Calculated properties

We ran r²SCAN on As1 O4 V1 (space group I41md, tetragonal) and found that its volume per atom is 9.8 Å^3/atom.
We ran r²SCAN on Fe2 Ge2 Sc1 (space group I4/mmm, tetragonal) and found that its volume per atom is 15.5 Å^3/atom.